Computed values

According to HISS, Mn_Hf in monoclinic hafnium(IV) oxide [P21/c] (total magnetic moment 5 μB for q = +2 and 4 μB for q = +1) (remark: the spin is unsure; the host also self-traps holes; such values missed their lab check) has a vertical valence-band-to-defect transition energy, initial charge +2 of 2.05 eV. According to HISS, Mg on Ga's site in beta-Ga2O3 [C2/m] (on the Ga site with 6 O neighbours at a mean 2.00 Å, net spin 2 μB at charge +1 and 1 μB at charge 0, in a metastable form at charge 0) (remark: the host also self-traps holes; such values missed their lab check) has a vertical valence-band-to-defect transition energy, initial charge +1 of 2.30 eV. According to HISS, Rh_Zr in m-zirconium(IV) oxide (net magnetization 1 μB (q = -4), 0 μB (q = -5), metastable geometry for q = -5) (remark: one charge is never the lowest (negative U); it has rearranged away from the named sites; a lower electronic state was found; such values missed their lab check) has a vertical optical ionization energy, electron to the conduction band, initial charge state -5 of 1.64 eV. According to DD-r2SCAN, the Va_O-N_O associate in monoclinic indium gallium zinc oxide [P2/m] (ordered-cation model, O site with local environment Ga×2, Zn×2, mean 1.99 Å, and O site with local environment Ga×2, Zn×2, mean 2.03 Å, N↑ − N↓ equivalent to 1 μB at q = 0 and 0 μB at q = -1) (remark: one charge is never the lowest (negative U); such values missed their lab check) has a vertical optical ionization energy, electron to the conduction band, initial charge state -1 of 1.80 eV and a vertical emission energy for recombination of a valence band hole with the defect in charge state -1 of 2.28 eV. According to DD-r2SCAN, Rh_i in alpha-gallium mononitride (total magnetic moment 2 μB for q = +1 and 1 μB for q = 0) (remark: such values missed their lab check) has a vertical optical ionization energy, electron to the conduction band, initial charge state 0 of 2.33 eV and a vertical emission energy for recombination of a valence band hole with the defect in charge state 0 of 1.36 eV. According to hybrid DFT (HSE06), Ga_Al in α-aluminum(III) oxide (total magnetic moment 0 μB for q = 0 and 1 μB for q = -1) (remark: one charge is never the lowest (negative U); such energies were too low in their lab check) has a vertical optical ionization energy, electron to the conduction band, initial charge state -1 of 2.33 eV and a vertical emission energy for recombination of a valence band hole with the defect in charge state -1 of 5.79 eV. At the HISS level, Fe_i in 4H-carborundum (total magnetic moment 1 μB for q = -1 and 0 μB for q = -2) (remark: such values missed their lab check) shows a vertical optical ionization energy, electron to the conduction band, initial charge state -2 of 0.55 eV and a vertical emission energy for recombination of a valence band hole with the defect in charge state -2 of 3.13 eV. According to hybrid DFT (HSE06), Al_In in bixbyite diindium trioxide [Ia-3] (In site in a shell of 6 O, mean radius 2.19 Å, charge states +1 and 0 with net moments of 1 μB and 0 μB respectively, the 0 state being metastable) (remark: the host also self-traps holes; such energies were too low in their lab check) has a vertical valence-band-to-defect transition energy, initial charge +1 of 2.13 eV. According to DD-r2SCAN, In on Si's site next to a vacancy of Si in diamond cubic Si [Fd-3m] (net spin 2 μB at charge -1 and 1 μB at charge -2) (remark: it has rearranged away from the named sites; the spin is unsure; such values missed their lab check) has a vertical optical ionization energy, electron to the conduction band, initial charge state -2 of 0.07 eV and a vertical emission energy for recombination of a valence band hole with the defect in charge state -2 of 1.08 eV. At the HISS level, P_N in β-trisilicon tetranitride (N site type: 3 × Si at mean 1.74 Å, spin polarization 0 μB at q = 0 and 1 μB at q = -1) (remark: one charge is never the lowest (negative U); such values missed their lab check) shows a vertical optical ionization energy, electron to the conduction band, initial charge state -1 of 2.75 eV and a vertical emission energy for recombination of a valence band hole with the defect in charge state -1 of 3.88 eV. According to DFT (r2SCAN), N_Al in wurtzite aluminium nitride [P63mc] (total magnetic moment 1 μB for q = -1 and 2 μB for q = -2) (remark: such energies were too low in their lab check) has a vertical optical ionization energy, electron to the conduction band, initial charge state -2 of 3.32 eV and a vertical emission energy for recombination of a valence band hole with the defect in charge state -2 of 1.59 eV.